DFT-r2SCAN predicts that Sr3Ga3N5 (space group P-1) has an effective hole mass at 37 degrees from the direction perpendicular to the a–c plane of 0.74 m₀, a hole effective mass at 18 degrees from the crystallographic a direction of 1.8 m₀ and a m_h* (33° from b) of 9.9 m₀.

r2SCAN+rVV10 gives C7H6N6O6 (space group P-1) an average Bader charge of C of 0.50 e, an average Bader charge of H of 0.39 e, an average Bader charge of O of -0.49 e and an average Bader charge of N of -0.48 e.

DFT-r2SCAN gives MgZn4Al (space group F-43m) an interband ε_2 at 0.5 eV of 133, an interband ε_2 at 0.75 eV of 198, an interband ε_2 at 1 eV of 89, an interband ε_2 at 1.25 eV of 63, an interband ε_2 at 1.5 eV of 45 and an interband ε_2 at 2 eV of 18.

DFT-r2SCAN gives Hf3NiCu2 (space group Cmmm) a volume per atom of 16.4 Å3/atom.

DFT-r2SCAN gives Y2CuZn7 (space group P-4m2) a N(E_F) of 0.50 per eV per atom.

r2SCAN+U gives SrMg30MnO32 (space group P4/mmm) a density of states effective mass for electrons of 0.24 m₀, an effective density of states in the conduction band at 300 K of 2.9e+18 cm^-3, an energy separation to the next conduction band of the same spin of 1.10 eV, an energy separation to the opposite-spin conduction band minimum of 0.07 eV, an effective mass of a hole (m*_h) of 38 m₀ and a valence-band density-of-states effective mass of 8.2 m₀.

DFT-r2SCAN gives BaMg2Pd (space group Cmcm) a single-crystal elastic constant C44 of 18.4 GPa, a single-crystal elastic constant C55 of 23.3 GPa and a single-crystal elastic constant C66 of 21.2 GPa.

r2SCAN+rVV10 gives Y4SnGeTe2 (space group I-4m2) a number of 5p electrons per tellurium atom in filled states of 4.5 and a Te 5p-band center vs. E_F (occupied states) of -3.76 eV.

DFT-r2SCAN gives Na2Cu2ThS4 (space group C2/m) a mean Na Bader volume of 10.2 Å³, a mean Cu Bader volume of 13.3 Å³, a mean Th Bader volume of 20.0 Å³ and a mean S Bader volume of 30.4 Å³.

r2SCAN+U gives NiPd2O2(SeO4) (space group C2/c) a T_MF of 21 K and a Weiss temperature of -20 K.

DFT-r2SCAN predicts that Sc2Pd9In (space group P4/mmm) has a first-neighbor distance r(Sc–Pd) of 2.79 Å, a shortest Pd–Pd bond length of 2.80 Å and a first-neighbor distance r(Pd–In) of 2.82 Å.

DFT-r2SCAN predicts that SrRh6B4 (space group P6/mmm) has a lightness (L*) of 76, a color coordinate a* of 1, a yellowness (b*) of 9 and a chroma C* of 9.

DFT-HSE06 predicts that Au3Bi2Sb (space group Cmcm) has a bandgap calculated with spin–orbit coupling (SOC) of 0.00 eV.

r2SCAN+U gives LaScNpO6 (space group P-31c) an energy above the convex hull of 17 meV atom⁻¹ and a ρ of 6.36 g/cm^3.

DFT-r2SCAN gives Li6H5F (space group C2/m) an average Bader charge of Li of 0.88 e, an average Bader charge of H of -0.86 e and an average Bader charge of F of -0.96 e.

DFT-r2SCAN predicts that YInSn (space group P3m1) has a formation enthalpy of -0.50 eV/atom.